Calculated properties

When Ce on the Zr site in ZrHfO4 [P21, #4] (an ordered alloy) is calculated with DD-RSH-CAM, the nearest-neighbor Ce-O distance (charge state 0) is 2.11 Å, the Ce displacement from the ideal lattice site, charge state 0 is 0.09 Å, the nearest-neighbor Ce-O distance (charge state -1) is 2.20 Å and the Ce displacement from the ideal lattice site, charge state -1 is 0.12 Å.